At the r2SCAN shifted to the HSE06 gap level, Li4BiInO6 (space group #5) shows a n at 589 nm along the indicatrix axis 34° from the crystallographic c axis of 1.99, a real part of the refractive index for E ∥ b at 589 nm of 2.01 and an index of refraction at 589 nm along a principal axis tilted 14° from a of 2.01. At the r2SCAN shifted to the HSE06 gap level, CuMgRhF6 (space group P42nm) shows an index of refraction at 589 nm for light polarized perpendicular to the c-axis of 0.07 and a c-axis refractive index at 589 nm of 0.73. At the r2SCAN shifted to the HSE06 gap level, Ca2SiO4 (space group #11) shows a n at 589 nm along the indicatrix axis 56° from the crystallographic c axis of 1.70, a real part of the refractive index for E ∥ b at 589 nm of 1.72 and an index of refraction at 589 nm along a principal axis tilted 30° from a of 1.73. Experimentally, Ca2SiO4 (α, P63/mmc) has a refractive index of 1.724 (at 589 nm, in the basal plane). According to r2SCAN+rVV10 shifted to the HSE06 gap, SrIn(BF4)F2 (space group P1) has a n at 589 nm along the indicatrix axis 24° from the crystallographic c axis of 1.58, a real part of the refractive index at 589 nm with the electric field 15° off the b axis of 1.61 and an index of refraction at 589 nm along a principal axis tilted 20° from a of 1.64. At the r2SCAN shifted to the HSE06 gap level, CsZnTiOF5 (space group #74) shows an a-axis refractive index at 589 nm of 1.88, a real part of the refractive index for E ∥ b at 589 nm of 1.59 and a c-axis refractive index at 589 nm of 1.60. At the r2SCAN+rVV10 shifted to the HSE06 gap level, Au2InAsSe4 (space group #1) shows a real part of the refractive index at 589 nm with the electric field 53° off the b axis of 3.75, an index of refraction at 589 nm along a principal axis tilted 3° from a of 4.63 and a n at 589 nm along the indicatrix axis 14° from the crystallographic c axis of 4.70. According to r2SCAN+rVV10 shifted to the HSE06 gap, C9H9ClN4O (space group #2) has an index of refraction at 589 nm along a principal axis tilted 30° from a of 1.53, a n at 589 nm along the indicatrix axis 20° from the crystallographic c axis of 1.89 and a real part of the refractive index at 589 nm with the electric field 22° off the b axis of 2.08. At the r2SCAN shifted to the HSE06 gap level, EuHfSi2O7 (space group #5) shows a refractive index at 589 nm approximately along c* of 1.78, a real part of the refractive index for E ∥ b at 589 nm of 1.91 and an index of refraction at 589 nm along a principal axis tilted 4° from a of 1.92. At the r2SCAN+U shifted to the HSE06 gap level, LiCo2F6 (space group P42nm) shows an index of refraction at 589 nm for light polarized perpendicular to the c-axis of 1.74 and a c-axis refractive index at 589 nm of 1.49. At the r2SCAN+rVV10 shifted to the HSE06 gap level, CdF2·H2O (space group #36) shows an a-axis refractive index at 589 nm of 1.61, a real part of the refractive index for E ∥ b at 589 nm of 1.64 and a c-axis refractive index at 589 nm of 1.63. At the r2SCAN shifted to the HSE06 gap level, SrSiN2 (space group P21/c) shows a n at 589 nm along the indicatrix axis 44° from the crystallographic c axis of 2.11, an index of refraction at 589 nm along a principal axis tilted 20° from a of 2.12 and a real part of the refractive index for E ∥ b at 589 nm of 2.12. At the r2SCAN shifted to the HSE06 gap level, LaEr3S6 (space group #11) shows an index of refraction at 589 nm along a principal axis tilted 3° from a of 2.63, a real part of the refractive index for E ∥ b at 589 nm of 2.66 and a refractive index at 589 nm approximately along c* of 2.66. According to r2SCAN+U shifted to the HSE06 gap, V4Mo2O13 (space group #1) has a real part of the refractive index at 589 nm with the electric field 40° off the b axis of 2.42, a n at 589 nm along the indicatrix axis 40° from the crystallographic c axis of 2.66 and an index of refraction at 589 nm along a principal axis tilted 22° from a of 2.85. At the r2SCAN+U shifted to the HSE06 gap level, Sr2Co3O8 (space group #2) shows a n at 589 nm along the indicatrix axis 20° from the crystallographic c axis of 2.41, an index of refraction at 589 nm along a principal axis tilted 12° from a of 2.72 and a real part of the refractive index at 589 nm with the electric field 21° off the b axis of 2.83. At the r2SCAN+rVV10 shifted to the HSE06 gap level, C36H34O2 (space group P-1) shows an index of refraction at 589 nm along a principal axis tilted 41° from a of 1.80, an index of refraction at 589 nm along a principal axis tilted 51° from a of 2.02 and a real part of the refractive index at 589 nm with the electric field 43° off the b axis of 2.52. According to r2SCAN shifted to the HSE06 gap, Li2PtF6 (space group P42/mnm) has an index of refraction at 589 nm for light polarized perpendicular to the c-axis of 1.63 and a c-axis refractive index at 589 nm of 1.70. Experimentally, it has a refractive index of 1.566 (single crystal, least principal value).